orthorhombic ZnMg₂O₃(010) surface (Ama2), 7.9 Å film
functional: MS1
remark: doubtful: it includes the strain energy of another functional's geometry
surface energy per unit area: 0.84 J/m²

VFe3Mn2Ge2N2 (Fmm2)
functional: r2SCAN meta-GGA
theoretical E_gap: 0.00 eV

tetragonal NiCuYBaO₅ (P4mm)
functional: HSE06 hybrid DFT
mean density of states in a window of roughly ±0.4 eV centred on EF: 0.301 states/eV per atom

PdNiIn4 (Fmmm), neutral Pd vacancy, 24-atom cell
functional: r2SCAN meta-GGA
mean radial displacement of the defect's first coordination shell (positive outward): -0.059 angstrom
displacement d_max of the most displaced host atom: 0.100 angstrom